Simulation summary

Calculations on Cu7Si2 (space group P-3m1) (at 3 GPa) with r²SCAN yield a lattice constant a of 4.014 Å, a lattice constant c of 7.397 Å, a density of 8.061 g/cm³, a mean distance to the nearest neighbour of 2.421 Å, a shortest distance from Cu to its first shell of neighbours of 2.391 Å and a longest distance from Cu to its first shell of neighbours of 2.872 Å.